First-principles data

compound, case, method, remark, result
gaseous BiOCl, name: chlorooxobismuth, G0W0@ωB97X-D3(BJ)//ωB97X-D3(BJ), not checked against measurements, "binding energy of occupied level 8 counted down from the HOMO, degenerate levels counted once 24.6 eV; binding energy of occupied level 9 counted down from the HOMO, degenerate levels counted once 27.5 eV"
gaseous GaMe2(acac), name: (acetylacetonato)dimethylgallium, G0W0@ωB97X-D3(BJ)//ωB97X-D3(BJ), not checked against measurements, "binding energy of occupied level 8 counted down from the HOMO, degenerate levels counted once 13.5 eV; binding energy of occupied level 9 counted down from the HOMO, degenerate levels counted once 13.6 eV; binding energy of occupied level 10 counted down from the HOMO, degenerate levels counted once 13.9 eV; binding energy of occupied level 11 counted down from the HOMO, degenerate levels counted once 14.6 eV; binding energy of occupied level 12 counted down from the HOMO, degenerate levels counted once 14.6 eV; binding energy of occupied level 13 counted down from the HOMO, degenerate levels counted once 14.9 eV"
gaseous SiH2(NCMe), name: (acetonitrile)dihydridosilicon, G0W0@ωB97X-D3(BJ)//ωB97X-D3(BJ), not checked against measurements, "binding energy of occupied level 8 counted down from the HOMO, degenerate levels counted once 26.1 eV; binding energy of occupied level 9 counted down from the HOMO, degenerate levels counted once 30.3 eV"
gaseous AsH2(CF3), name: (trifluoromethyl)arsine, G0W0@ωB97X-D3(BJ)//ωB97X-D3(BJ), not checked against measurements, "binding energy of occupied level 8 counted down from the HOMO, degenerate levels counted once 20.1 eV; binding energy of occupied level 9 counted down from the HOMO, degenerate levels counted once 21.7 eV; binding energy of occupied level 10 counted down from the HOMO, degenerate levels counted once 23.6 eV; binding energy of occupied level 11 counted down from the HOMO, degenerate levels counted once 38.2 eV; binding energy of occupied level 12 counted down from the HOMO, degenerate levels counted once 40.7 eV"
gaseous SnMe3(iPr), name: isopropyltrimethyltin, G0W0@ωB97X-D3(BJ)//ωB97X-D3(BJ), not checked against measurements, "binding energy of occupied level 8 counted down from the HOMO, degenerate levels counted once 15.2 eV; binding energy of occupied level 9 counted down from the HOMO, degenerate levels counted once 15.6 eV; binding energy of occupied level 10 counted down from the HOMO, degenerate levels counted once 18.9 eV; binding energy of occupied level 11 counted down from the HOMO, degenerate levels counted once 21.7 eV; binding energy of occupied level 12 counted down from the HOMO, degenerate levels counted once 22.2 eV; binding energy of occupied level 13 counted down from the HOMO, degenerate levels counted once 22.2 eV"